Crystal; Space group; Method; Calculated minimum direct band gap [eV]
CaGeF; R3̄m, #166; r²SCAN; 1.66